Calculated properties

| Crystal | Space group | System | Theory | Result | lab value |
|---|---|---|---|---|---|
| Sc3As2Se | Immm, orthorhombic | - | r2SCAN meta-GGA | calculated density 4.92 g cm⁻³; formation energy with respect to competing phases -3 meV atom⁻¹; crystal binding energy relative to isolated atoms 5.12 eV per atom; electronic DOS g(EF) 0.30 per eV per atom | - |
| HgCuZr2Hf2 | P4/mmm, tetragonal | - | r2SCAN meta-GGA | calculated density 10.92 g cm⁻³; formation energy with respect to competing phases 8 meV atom⁻¹; crystal binding energy relative to isolated atoms 4.92 eV per atom; electronic DOS g(EF) 0.67 per eV per atom | - |
| Sc3SeS2 | Fddd, orthorhombic | - | r2SCAN meta-GGA | calculated density 4.14 g cm⁻³; formation energy with respect to competing phases 39 meV atom⁻¹; crystal binding energy relative to isolated atoms 5.43 eV per atom; electronic DOS g(EF) 0.50 per eV per atom | - |
| ScAsS | P3m1, trigonal | - | r2SCAN meta-GGA | calculated density 3.96 g cm⁻³; crystal binding energy relative to isolated atoms 4.75 eV per atom; electronic DOS g(EF) 0.20 per eV per atom | - |
| NbTi2H7 | P-3m1, trigonal | - | r2SCAN meta-GGA | calculated density 4.84 g cm⁻³; formation energy with respect to competing phases 69 meV atom⁻¹; crystal binding energy relative to isolated atoms 3.55 eV per atom; electronic DOS g(EF) 0.32 per eV per atom | - |
| PdSiSe | P213, cubic | - | r2SCAN+rVV10 | calculated density 6.70 g cm⁻³; crystal binding energy relative to isolated atoms 4.42 eV per atom | - |
| ordered Mg0.75Zn0.25O | Cm, monoclinic | - | r2SCAN+rVV10 | calculated density 3.58 g cm⁻³; formation energy with respect to competing phases 98 meV atom⁻¹; crystal binding energy relative to isolated atoms 4.90 eV per atom | - |
| Zn4In15GaO4N16 | P1 | - | r2SCAN+rVV10 | calculated density 6.71 g cm⁻³; formation energy with respect to competing phases 28 meV atom⁻¹; crystal binding energy relative to isolated atoms 3.89 eV per atom | - |
| GeSi2O6 | P32, trigonal | - | r2SCAN meta-GGA | calculated density 3.20 g cm⁻³; formation energy with respect to competing phases 28 meV atom⁻¹; crystal binding energy relative to isolated atoms 5.95 eV per atom | - |
| Pd7Ga2O10 | Imm2 | no spin | r2SCAN meta-GGA | calculated density 7.59 g cm⁻³; crystal binding energy relative to isolated atoms 4.22 eV per atom; electronic DOS g(EF) 0.07 per eV per atom | - |
| B6O | R-3m, rhombohedral | - | r2SCAN meta-GGA | calculated density 2.62 g cm⁻³; formation energy with respect to competing phases -40 meV atom⁻¹; crystal binding energy relative to isolated atoms 6.43 eV per atom | density 2.64 g/cm³ (B4C type, powder) |
| NbBa2O4 | I4/mmm, tetragonal | - | r2SCAN meta-GGA | calculated density 6.36 g cm⁻³; formation energy with respect to competing phases 5 meV atom⁻¹; crystal binding energy relative to isolated atoms 6.13 eV per atom; electronic DOS g(EF) 0.27 per eV per atom | - |
| chalcopyrite AlAgS2 | - | - | r2SCAN meta-GGA | calculated density 3.89 g cm⁻³; formation energy with respect to competing phases -79 meV atom⁻¹; crystal binding energy relative to isolated atoms 4.01 eV per atom | density 3.94 g/cm³ (chalcopyrite) |
| ZnCuCsTe2 | I-4m2, tetragonal | - | r2SCAN meta-GGA | calculated density 5.71 g cm⁻³; crystal binding energy relative to isolated atoms 2.79 eV per atom | - |
| TaNbAs2 | Imm2 | - | r2SCAN+rVV10 | calculated density 10.16 g cm⁻³; formation energy with respect to competing phases -2 meV atom⁻¹; crystal binding energy relative to isolated atoms 6.02 eV per atom; electronic DOS g(EF) 0.05 per eV per atom | - |
| Al9GaNiMgTl2F36 | P-1, triclinic | - | r2SCAN meta-GGA | calculated density 4.03 g cm⁻³; formation energy with respect to competing phases 4 meV atom⁻¹; crystal binding energy relative to isolated atoms 5.10 eV per atom | - |